Computed values

According to HSE06, A-gadolinium(III) oxide (-1.2% (10-10) biaxial strain) has a total magnetic moment per atom of 2.80 μ_B/atom.
According to r²SCAN, TaMnIrRh (Pmmm, orthorhombic) (remark: doubtful: it relaxed to a cell whose proportions differ from the given one's by over 8%) has a total magnetic moment per atom of 0.96 μ_B/atom.